Computed values

| Crystal | Symmetry | System | Functional | Remark | Result | observed |
|---|---|---|---|---|---|---|
| V$_2$MoTaC$_2$ | Pm, monoclinic | - | PET-OMat-S (machine-learned potential) | - | Hill-averaged shear modulus G$_H$ 116.5 GPa; E$_{VRH}$ 302.5 GPa; highest Γ-point phonon frequency of the simulation cell 707.4 cm-1; Hill-averaged Poisson ratio 0.298; v$_L$ (polycrystal) 6.634 km/s; aggregate shear-wave velocity V$_S$ 3.560 km/s | - |
| 2H-silver | - | - | EAM (force field) | - | Hill-averaged shear modulus G$_H$ 30.09 GPa; E$_{VRH}$ 82.39 GPa; C11 152.6 GPa; C12 92.89 GPa; C13 68.86 GPa; C33 178.0 GPa | Ag (Fm-3m): Young's modulus = 78 GPa (approximate); Ag (fcc, Fm-3m): shear modulus = 30.3 GPa |
| MoCr5 | Cmmm | - | SevenNet-0 (machine-learned potential) | - | Hill-averaged shear modulus G$_H$ 21.67 GPa; E$_{VRH}$ 62.68 GPa; Hill-averaged Poisson ratio 0.447; v$_L$ (polycrystal) 5.293 km/s; aggregate shear-wave velocity V$_S$ 1.645 km/s; Debye temperature from elastic constants 241.7 K | - |
| ZnAuAgGeTe$_4$ | I-4, tetragonal | m/n superlattice, m = 1, n = 1 | PET-OMat-S (machine-learned potential) | - | Hill-averaged shear modulus G$_H$ 16.16 GPa; E$_{VRH}$ 43.09 GPa; C11 58.14 GPa; C12 37.87 GPa; C13 35.94 GPa; C33 52.19 GPa | - |
| CuCo$_2$ | I4/mmm, tetragonal | - | SevenNet-0 (machine-learned potential) | doubtful: it relaxed to a cell whose proportions differ from the given one's by over 8% | Hill-averaged shear modulus G$_H$ 57.44 GPa; E$_{VRH}$ 159.3 GPa; C11 346.5 GPa; C12 156.2 GPa; C13 201.4 GPa; C33 304.4 GPa | - |
| Zr8Rh2FeNi | P422 | 1 + 1 superlattice | PET-OMat-S (machine-learned potential) | - | Hill-averaged shear modulus G$_H$ 15.45 GPa; E$_{VRH}$ 44.31 GPa; Hill-averaged Poisson ratio 0.434; v$_L$ (polycrystal) 4.215 km/s; aggregate shear-wave velocity V$_S$ 1.434 km/s; Debye temperature from elastic constants 180.9 K | - |
| Ag2RhRuW4 | No. 51 | (2,2) superlattice | PET-MAD-S 1.6 (machine-learned potential) | - | Hill-averaged shear modulus G$_H$ 66.77 GPa; E$_{VRH}$ 183.4 GPa; Hill-averaged Poisson ratio 0.373; v$_L$ (polycrystal) 4.590 km/s; aggregate shear-wave velocity V$_S$ 2.063 km/s; Debye temperature from elastic constants 279.1 K | - |
| ordered TiPdSi$_{0.5}$Ge$_{0.5}$ | Pmc2$_1$, orthorhombic | m/n superlattice, m = 4, n = 4 | GGA-PBEsol | - | Hill-averaged shear modulus G$_H$ 85.76 GPa; E$_{VRH}$ 221.2 GPa; Hill-averaged Poisson ratio 0.290; v$_L$ (polycrystal) 6.152 km/s; aggregate shear-wave velocity V$_S$ 3.348 km/s; Debye temperature from elastic constants 452.8 K | - |
| Ir$_7$Ni$_2$CoFe$_2$ | Cmmm, orthorhombic | m/n superlattice, m = 1, n = 1 | MACE-MPA-0 (machine-learned potential) | - | Hill-averaged shear modulus G$_H$ 146.7 GPa; E$_{VRH}$ 375.4 GPa; highest Γ-point phonon frequency of the simulation cell 217.3 cm-1; Hill-averaged Poisson ratio 0.279; v$_L$ (polycrystal) 5.319 km/s; aggregate shear-wave velocity V$_S$ 2.943 km/s | - |
| ZrCa$_2$SiO$_6$ | P4/mmm, tetragonal | m/n superlattice, m = 1, n = 1 | vdW-DF3-opt1 | - | Hill-averaged shear modulus G$_H$ 104.6 GPa; E$_{VRH}$ 262.9 GPa; Hill-averaged Poisson ratio 0.256; v$_L$ (polycrystal) 8.723 km/s; aggregate shear-wave velocity V$_S$ 4.995 km/s; Debye temperature from elastic constants 727.8 K | - |
| InMn$_3$Cr$_2$ | P4/mmm, tetragonal | - | MACE-MPA-0 (machine-learned potential) | - | Hill-averaged shear modulus G$_H$ 74.93 GPa; E$_{VRH}$ 182.5 GPa; C11 196.7 GPa; C12 40.93 GPa; C13 81.15 GPa; C33 169.5 GPa | - |
| TiNbW2C3 | P2/m | 2 + 2 superlattice | PET-MAD-S 1.6 (machine-learned potential) | - | Hill-averaged shear modulus G$_H$ 125.1 GPa; E$_{VRH}$ 324.1 GPa; Hill-averaged Poisson ratio 0.296; v$_L$ (polycrystal) 6.212 km/s; aggregate shear-wave velocity V$_S$ 3.344 km/s; Debye temperature from elastic constants 491.7 K | - |
| MoSi2-type AlAu$_2$ | - | - | PET-OMat-S (machine-learned potential) | - | Hill-averaged shear modulus G$_H$ 25.86 GPa; E$_{VRH}$ 72.59 GPa; C11 139.2 GPa; C12 107.7 GPa; C13 117.1 GPa; C33 192.4 GPa | - |
| Pb$_2$PtYb | P4/mmm, tetragonal | - | GGA-PBEsol | - | Hill-averaged shear modulus G$_H$ 26.85 GPa; E$_{VRH}$ 71.93 GPa; C11 106.4 GPa; C13 56.03 GPa; C33 93.70 GPa; C44 33.17 GPa | - |
| ordered PbSe$_{0.5}$S$_{0.5}$ | P-3m1, trigonal | m/n superlattice, m = 3, n = 3 | GGA-PBEsol | - | Hill-averaged shear modulus G$_H$ 31.55 GPa; E$_{VRH}$ 79.83 GPa; Hill-averaged Poisson ratio 0.265; v$_L$ (polycrystal) 3.493 km/s; aggregate shear-wave velocity V$_S$ 1.974 km/s; Debye temperature from elastic constants 218.0 K | - |
| ordered LiAuSe$_{0.5}$S$_{0.5}$ | C2/m, monoclinic | m/n superlattice, m = 2, n = 2 | PET-OMAD-S (machine-learned potential) | - | Hill-averaged shear modulus G$_H$ 8.54 GPa; E$_{VRH}$ 23.15 GPa; Hill-averaged Poisson ratio 0.356; v$_L$ (polycrystal) 2.478 km/s; aggregate shear-wave velocity V$_S$ 1.173 km/s; Debye temperature from elastic constants 137.9 K | - |